DFT results

an SnS-type monolayer of GeS, at -4% biaxial strain, in a form with no polar shift, on the polar form's lattice | r2SCAN+rVV10 (remark: not checked against measurements; the gap closes away from the polar form, so it's sensitive to the k-mesh) | energy difference ΔE relative to the polar phase: 671.71 meV per 4-atom cell
an SnS-type monolayer of SnTe, at +2% strain along the armchair axis with the other axis held, in a form with no polar shift, on the polar form's lattice | PBEsol (remark: not checked against measurements) | energy difference ΔE relative to the polar phase: 0.88 meV per 4-atom cell
monolayer SnS in the SnS-type structure, at +2% biaxial strain, in a form with the polar displacement turned along the zigzag axis, on the polar form's lattice | r2SCAN+rVV10 (remark: not checked against measurements) | energy difference ΔE relative to the polar phase: 151.32 meV per 4-atom cell